First-principles data

The hydrogen interstitial (H_{i}) in RbGa3O5 in Pbcm was studied in the study of a defect (r2SCAN, against HSE06's band edges), where its formation energy of the defect with the Fermi level at mid-gap, under growth conditions that favour it equals -0.06 eV. Within the study of a defect (r2SCAN+rVV10, against HSE06's band edges, with one trapped carrier's self-interaction removed), silicon on the phosphorus site (Si_{P}) in ZnGaAlGeP4 in I-4 is found to have a formation energy of the defect with the Fermi level at mid-gap, under growth conditions that favour it of 1.68 eV, a photon energy at the acceptor emission maximum of 1.22 eV and a classical barrier for nonradiative carrier capture of 1.43 eV. Within the study of a defect (r2SCAN+rVV10, against HSE06's band edges, with one trapped carrier's self-interaction removed), phosphorus on the sulfur site (P_{S}) in LiCd2Zn2AlS6 in P21 is found to have a formation energy of the defect with the Fermi level at mid-gap, under growth conditions that favour it of 0.88 eV. Within the study of a defect (r2SCAN, against HSE06's band edges, with one trapped carrier's self-interaction removed), the hydrogen interstitial (H_{i}) in HfTiO4 in Pca21 is found to have a formation energy of the defect with the Fermi level at mid-gap, under growth conditions that favour it of 0.18 eV. Within the study of a defect (r2SCAN+rVV10, against HSE06's band edges), the hydrogen interstitial (H_{i}) in MgBe12C5N2 in R-3m is found to have a formation energy of the defect with the Fermi level at mid-gap, under growth conditions that favour it of 3.16 eV. Within the study of a defect (r2SCAN, against HSE06's band edges), the hydrogen interstitial (H_{i}) in Mg4As2Te in P63/mmc is found to have a formation energy of the defect with the Fermi level at mid-gap, under growth conditions that favour it of 1.85 eV. Within the study of a defect (r2SCAN, against HSE06's band edges), the gold interstitial (Au_{i}) in HfZrO4 in P-1 is found to have a formation energy of the defect with the Fermi level at mid-gap, under growth conditions that favour it of 5.46 eV and a formation energy of interstitial Au at mid-gap, referenced to elemental Au of 5.46 eV. The hydrogen interstitial (H_{i}) in BSe in R3m was studied in the study of a defect (r2SCAN+rVV10, against HSE06's band edges), where its formation energy of the defect with the Fermi level at mid-gap, under growth conditions that favour it equals 2.17 eV. Within the study of a defect (r2SCAN+rVV10, against HSE06's band edges, with one trapped carrier's self-interaction removed), phosphorus on the sulfur site (P_{S}) in ZnBeS2 in Pna21 is found to have a formation energy of the defect with the Fermi level at mid-gap, under growth conditions that favour it of 0.45 eV. Aluminum on the silicon site (Al_{Si}) in SiSe2 in Ibam was studied in the study of a defect (r2SCAN+rVV10, against HSE06's band edges), where its formation energy of the defect with the Fermi level at mid-gap, under growth conditions that favour it equals 0.15 eV. Within the study of a defect (r2SCAN, against HSE06's band edges, with one trapped carrier's self-interaction removed), phosphorus on the sulfur site (P_{S}) in RbZn2GaS4 in C2/c is found to have a formation energy of the defect with the Fermi level at mid-gap, under growth conditions that favour it of 1.15 eV and a photon energy at the acceptor emission maximum of 1.65 eV. Antimony on the magnesium site (Sb_{Mg}) in MgTe2O5 in Pbcn was studied in the study of a defect (r2SCAN+rVV10, against HSE06's band edges), where its formation energy of the defect with the Fermi level at mid-gap, under growth conditions that favour it equals 2.07 eV. Within the study of a defect (r2SCAN, against HSE06's band edges), the hydrogen interstitial (H_{i}) in wurtzite BeTe is found to have a formation energy of the defect with the Fermi level at mid-gap, under growth conditions that favour it of 1.62 eV. Within the study of a defect (r2SCAN+rVV10, against HSE06's band edges), interstitial H in Cs2Au2TiTe4 in P42/mcm is found to have a formation energy of the defect with the Fermi level at mid-gap, under growth conditions that favour it of 1.89 eV. Within the study of a defect (r2SCAN+rVV10, against HSE06's band edges, with one trapped carrier's self-interaction removed), lithium on the beryllium site (Li_{Be}) in ZnBe3Se4 in I-42m is found to have a formation energy of the defect with the Fermi level at mid-gap, under growth conditions that favour it of -0.04 eV. Zinc on the gallium site (Zn_{Ga}) in GaCH3Te in P312 was studied in the study of a defect (r2SCAN+rVV10, against HSE06's band edges), where its formation energy of the defect with the Fermi level at mid-gap, under growth conditions that favour it equals 0.57 eV. Within the study of a defect (r2SCAN, against HSE06's band edges), the hydrogen interstitial (H_{i}) in AlNbO3 in P-62m is found to have a formation energy of the defect with the Fermi level at mid-gap, under growth conditions that favour it of 1.98 eV. Within the study of a defect (r2SCAN, against HSE06's band edges), sodium on the cadmium site (Na_{Cd}) in CdUO4 in P21/c is found to have a formation energy of the defect with the Fermi level at mid-gap, under growth conditions that favour it of 0.63 eV. The gold interstitial (Au_{i}) in Be3(PO4)2 in C2/c was studied in the study of a defect (r2SCAN, against HSE06's band edges), where its formation energy of the defect with the Fermi level at mid-gap, under growth conditions that favour it equals 5.75 eV and its formation energy of interstitial Au at mid-gap, referenced to elemental Au equals 5.75 eV. Within the study of a defect (r2SCAN, against HSE06's band edges), the hydrogen interstitial (H_{i}) in cubic antiperovskite Mg3AsN is found to have a formation energy of the defect with the Fermi level at mid-gap, under growth conditions that favour it of 2.11 eV. Chromium on the scandium site (Cr_{Sc}) in Sc2O2S in P63/mmc was studied in the study of a defect (r2SCAN, against HSE06's band edges), where its formation energy of the defect with the Fermi level at mid-gap, under growth conditions that favour it equals 1.27 eV. Within the study of a defect (r2SCAN, against HSE06's band edges), the hydrogen interstitial (H_{i}) in AgCuBeSiTe4 in P2 is found to have a formation energy of the defect with the Fermi level at mid-gap, under growth conditions that favour it of 1.60 eV. Within the study of a defect (r2SCAN, against HSE06's band edges), phosphorus on the sulfur site (P_{S}) in Cu3TaTeSeS2 in Cm is found to have a formation energy of the defect with the Fermi level at mid-gap, under growth conditions that favour it of 0.69 eV. Arsenic on the selenium site (As_{Se}) in NaNdSe2 in R-3m was studied in the study of a defect (r2SCAN+rVV10, against HSE06's band edges, with one trapped carrier's self-interaction removed), where its formation energy of the defect with the Fermi level at mid-gap, under growth conditions that favour it equals 1.01 eV. Within the study of a defect (r2SCAN+rVV10, against HSE06's band edges, with one trapped carrier's self-interaction removed), arsenic on the selenium site (As_{Se}) in Sr3PbSe4 in Cmmm is found to have a formation energy of the defect with the Fermi level at mid-gap, under growth conditions that favour it of 0.75 eV. Within the study of a defect (r2SCAN, against HSE06's band edges), the hydrogen interstitial (H_{i}) in Mg3ZnTe4 in I-42m is found to have a formation energy of the defect with the Fermi level at mid-gap, under growth conditions that favour it of 1.91 eV. The hydrogen interstitial (H_{i}) in CuBe2AlTe4 in Pmn21 was studied in the study of a defect (r2SCAN+rVV10, against HSE06's band edges), where its formation energy of the defect with the Fermi level at mid-gap, under growth conditions that favour it equals 1.35 eV. Within the study of a defect (r2SCAN+rVV10, against HSE06's band edges), boron on the carbon site (B_{C}) in Al2CS in P-3m1 is found to have a formation energy of the defect with the Fermi level at mid-gap, under growth conditions that favour it of 1.35 eV. Cd on Al's site in Al2GeSe in Pna21 was studied in the study of a defect (r2SCAN, against HSE06's band edges, with one trapped carrier's self-interaction removed), where its formation energy of the defect with the Fermi level at mid-gap, under growth conditions that favour it equals 0.68 eV. Within the study of a defect (r2SCAN+rVV10, against HSE06's band edges, with one trapped carrier's self-interaction removed), Be on Al's site in CaMgAl2Te2S3 in P3m1 is found to have a formation energy of the defect with the Fermi level at mid-gap, under growth conditions that favour it of 0.49 eV. Within the study of a defect (r2SCAN+rVV10, against HSE06's band edges), a tellurium vacancy (V_{Te}) in KSrCaYTe4 in P2/m is found to have a formation energy of the defect with the Fermi level at mid-gap, under growth conditions that favour it of 0.44 eV. A potassium vacancy (V_{K}) in KCl in Cmcm was studied in the study of a defect (r2SCAN, against HSE06's band edges, with one trapped carrier's self-interaction removed), where its formation energy of the defect with the Fermi level at mid-gap, under growth conditions that favour it equals -0.18 eV.